rMS-RPBEl predicts that Sr4Al5Sn (space group #38) (lattice parameters set to Sr4Al5Ga values) has a density of states within about 0.2 eV of the Fermi level of 0.435 states/eV per atom. WC gives ordered Hf0.5Ti0.5F3 (space group #225) a density of states within about 0.2 eV of the Fermi level of 0.733 states/eV per atom, a spin polarisation near the Fermi level of 100 % and a largest spin moment on one atom of 1.273 μB. DFT (PBEsol) predicts that Ba4SiF4 (space group C2/m) has a density of states within about 0.2 eV of the Fermi level of 0.298 states/eV per atom. HSE06 hybrid DFT gives ZrNi2In3 (space group #191) a density of states within about 0.2 eV of the Fermi level of 0.319 states/eV per atom. optB86b-vdW gives Pb2C (space group #225) a density of states within about 0.2 eV of the Fermi level of 0.141 states/eV per atom. DFT (PBEsol) predicts that Hg4SrAs2 (space group R-3m) (-1.6% uniaxial strain along [11-20]) has a density of states within about 0.2 eV of the Fermi level of 0.304 states/eV per atom and a uniaxial stress, positive in tension of -0.402 GPa. PBEsol+U+SOC gives La3PbB (space group #221) a density of states within about 0.2 eV of the Fermi level of 0.457 states/eV per atom. r2SCAN meta-GGA gives SrMg2Hg6 (space group #71) (+3.6% biaxial strain parallel to (001), zero out-of-plane strain) a density of states within about 0.2 eV of the Fermi level of 0.337 states/eV per atom and a mean in-plane stress, positive in tension of 2.403 GPa. WC gives Rb3CrTe4 (space group #217) ((001) in-plane biaxial strain of -0.5%) a density of states within about 0.2 eV of the Fermi level of 0.569 states/eV per atom, a spin polarisation near the Fermi level of 98.39 % and a largest spin moment on one atom of 1.888 μB. DFT (PBEsol) gives Zr6FeBi2 (space group P-62m) a density of states within about 0.2 eV of the Fermi level of 1.001 states/eV per atom. optB88-vdW gives V2CoNiSi2 (space group #115) a density of states within about 0.2 eV of the Fermi level of 1.069 states/eV per atom and a largest spin moment on one atom of 0.287 μB. HSE12 gives Rh2GeAs (space group #26) a density of states within about 0.2 eV of the Fermi level of 0.112 states/eV per atom. DFT (PBEsol) predicts that Ta5W4Co (space group #123) has a density of states within about 0.2 eV of the Fermi level of 0.659 states/eV per atom, a shear modulus (Hill average) of 83.51 GPa, a Young's modulus (Hill average) of 226.1 GPa, an elastic constant C11 of 395.9 GPa, an elastic constant C12 of 203.7 GPa and an elastic constant C13 of 178.7 GPa. MS-B86bl gives Nb3TiC2N2 (space group P3m1) a density of states within about 0.2 eV of the Fermi level of 0.380 states/eV per atom. MS-PBEl gives ZrNi2Si (space group #194) (remark: doubtful: the differences between the cells may be largely numerical noise or rounding) a density of states within about 0.2 eV of the Fermi level of 0.690 states/eV per atom. DFT (PBEsol) gives Al3Y3AgCuIn (space group #174) a density of states within about 0.2 eV of the Fermi level of 0.423 states/eV per atom.